InSeS (space group C2/m); vdW-DF2; V/N: 27 Å^3/atom
LiScTe2 (space group Imm2); r²SCAN; calculated VBM–CBM gap: 0.7 eV
Rb3CrTe4 (space group I-43m); SOGGA; V/N: 39 Å^3/atom
CsFeF₆ (space group R-3); vdW-DF-cx; largest single-site spin moment (m_max): 2.283 μ_B